DFT results

r2SCAN predicts that Si2CGe in Pmc21 has a density of states within about 0.4 eV of the Fermi energy of 0.068 states/eV per atom.
r2SCAN predicts that GaHf3Mn2Sb2Zr in Amm2 (remark: not the ground state) has a ΔE_f of -0.34 eV/atom.
r2SCAN predicts that neutral V_Pd in Ag3PdSb4Sr2 in P-4m2 (vs. pure elements, 40 atoms/cell) has an E_f of 0.99 eV.
BEEF-vdW predicts that Al2In4N4PSb in Cm has a ΔE_f of -0.11 eV/atom.
LAK predicts that Na substituting for Ti in LiNbO3-type MgTiO3 in R3c (1 in 8) has a M_tot per cell of 3 Bohr magnetons and a largest single-site spin moment (m_max) of 0.628 Bohr magnetons.
PBEsol predicts that Cu2Mg3PtY3 in P-62m has a ΔE_f of -0.42 eV/atom.
PBEsol predicts that CoSn8 in P-62m has a volume per atom of 24.4 A^3/atom.
r2SCAN gives Fe_V in ilmenite-type CuO3V in R-3 (1/8 substitution) a substitutional energy of 3.75 eV.
rev-vdW-DF2 predicts that the (010) surface of Ca2Pd2Ge in C2/c (11.2 Å film) (remark: doubtful: it includes the strain energy of another functional's geometry) has a specific surface energy of 1.15 J/m².
mBEEF gives the LaMg2Y2 (001) surface in Cmcm (11.0 Å thick film) (remark: doubtful: it includes the strain energy of another functional's geometry) a specific surface energy of 0.89 J/m².
WC gives the (111) surface of Rb2MnI6 in Fm-3m (19.2 Å film) a net spin moment of 0.33 μ_B/atom.
PBEsol predicts that neutral V_Fe (site 3 of 3) in Fe5Rh in P-3m1 (supercell of 36 atoms) has a mean outward displacement of first-shell atoms from the defect site of -0.023 Å and a greatest distance moved by any host atom of 0.068 Å.